First-principles data

DFT (LDA) gives the (0 1 0) surface of Sr₂Ag₂In (space group C2/c) (6.1 Å slab) a surface energy per unit area of 0.99 J/m². DFT (r2SCAN) gives Ga substituting for Si in YMo2Si2C (space group P4/mmm) (1 in 16) a substitution energy E_sub of 0.27 eV. r2SCAN+D3(BJ) gives Mg₂AlGaS₅ (space group C2/m) a volumetric mass density of 2.866 g/cc, an average nearest-neighbour interatomic distance of 2.322 angstrom, a unit-cell parameter a of 30.96 angstrom, a cell parameter along the b axis of 3.676 angstrom, a cell parameter along the c axis of 6.358 angstrom and a lattice parameter β (conventional cell) of 101.8 °. DFT-PBEsol gives the (1 0 0) surface of Au₄Cu₄In (space group I4/m) (8.0 Å slab) an electron work function of 4.52 eV. DFT (LDA) gives As substituting for Se (site 4 of 7) in Hf2Zr3Se7Te3 (space group P1) (1 in 14) an electronic density of states near the Fermi level (within about 0.4 eV) of 0.209 states/eV per atom. HSE06+D3(BJ) gives As substituting for Se (6-fold site) in Sb2Se2Te (space group R3m) (1 in 14) a calculated widest band gap in the vicinity of the Fermi level of 0.530 eV and a calculated gap between the highest occupied and lowest unoccupied levels of 0.000 eV. hybrid DFT (HSE06) gives a Sr-on-Rb substitution in RbGaH₂ (space group Pnma) (sublattice concentration 1/16) (remark: doubtful: the k-mesh, or the interpolation on it, may be too coarse) a calculated widest band gap in the vicinity of the Fermi level of 1.868 eV. PET-MAD-S 1.6+D3(BJ) (machine-learned potential) predicts that LiGaSeS (space group I2₁2₁2₁) has an E_form of -1.17 eV/atom. DFT (r2SCAN) predicts that the (0 0 1) surface of PdNi₂B (space group Cmcm) (13.3 Å slab) has an electronic density of states near the Fermi level (within about 0.2 eV) of 0.594 states/eV per atom. hybrid DFT (HSE06) gives Cl substituting for P in Ni3P (space group P1) (1 in 8) an electronic density of states near the Fermi level (within about 0.4 eV) of 0.360 states/eV per atom. DFT (LDA) gives the (0 1 0) surface of PtPd₅GeSi₂ (space group Amm2) (5.6 Å slab) (remark: doubtful: the k-mesh, or the interpolation on it, may be too coarse) an electron work function of 4.87 eV. DFT-PBEsol gives a neutral missing Mg atom (site 5 of 7) in Mg₁₄GaSn (space group Amm2) (32-atom supercell) an electronic density of states near the Fermi level (within about 0.4 eV) of 0.389 states/eV per atom. PET-MAD-S 1.6 (machine-learned potential) predicts that the (1 1 0) surface of Ti₃NbRu₄ (space group P4/mmm) (4.3 Å slab) has a surface energy per unit area of 2.46 J/m². DFT-PBEsol predicts that InGa₂Sn (space group P4/nmm) has a unit-cell parameter a of 4.915 angstrom, a cell parameter along the c axis of 7.393 angstrom, a volumetric mass density of 6.936 g/cc, an average nearest-neighbour interatomic distance of 3.009 angstrom and a shortest interatomic distance of 2.939 angstrom. rVV10 predicts that Ti9ScAl26 (space group I4/mmm) has an electronic density of states near the Fermi level (within about 0.4 eV) of 0.512 states/eV per atom. PET-OMAD-S (machine-learned potential) gives the (0 1 0) surface of Sc₆Sb₅Se (space group C2/m) (6.1 Å slab) a surface energy per unit area of 1.18 J/m². hybrid DFT (HSE06) predicts that the (100) surface of YScAs (space group P4/nmm) (12.2 Å film) has a calculated band gap of 0.00 eV. DFT (r2SCAN) gives a neutral Y-on-Co antisite in YTaCo4B4 (space group P4/mmm) (40-atom cell, from the pure elements) an E_f of 5.44 eV. DFT (r2SCAN) predicts that neutral interstitial Al in RuAl₅ (space group I4/mcm) (24-atom supercell) has an electronic density of states near the Fermi level (within about 0.4 eV) of 0.373 states/eV per atom. DFT (r2SCAN) gives the (1 1 0) surface of Ti₂TaRh₃ (space group P4/mmm) (8.2 Å slab) an average nearest-neighbour interatomic distance of 2.594 angstrom, a slab thickness d between the centres of the outermost atoms of 6.734 angstrom and a shortest interatomic distance of 2.493 angstrom. r2SCAN+rVV10 predicts that a neutral Mo-on-Fe antisite defect in MgMoFe₄ (space group F4̄3m) (24-atom supercell) (remark: doubtful) has an electronic density of states near the Fermi level (within about 0.4 eV) of 0.644 states/eV per atom, an electron spin polarization in an energy window around EF of 19.44 %, a total spin magnetic moment of the cell of 29.11 μ_B and a maximum site-projected spin moment of 2.483 μ_B. DFT-PBEsol predicts that LaY3HfZr3O14 (space group R-3m) has an E_form of -3.62 eV/atom. PBEsol+SOC gives a (110) slab of CeAl (~9 Å thick, outermost Ce replaced by Y) an electron work function of 3.19 eV. DFT (LDA) predicts that the (0 0 1) surface of MnNi₂ (space group I4₁/amd) (10.8 Å slab) has an electronic density of states near the Fermi level (within about 0.2 eV) of 1.087 states/eV per atom, an electron spin polarization in an energy window around EF of 38.75 % and a maximum site-projected spin moment of 3.539 μ_B.